Calculated properties

KO4I (space group I41/a), Cu_{i}⁰ center, 24-atom supercell / RPBE / total magnetic moment per cell: 1 Bohr magnetons / largest atomic spin magnetic moment: 0.441 Bohr magnetons
GaAlO3 (space group R3m), Va_{Ga}⁰ center (6-fold site), 40-atom supercell / r2SCAN / total magnetic moment per cell: 3 Bohr magnetons / largest atomic spin magnetic moment: 0.320 Bohr magnetons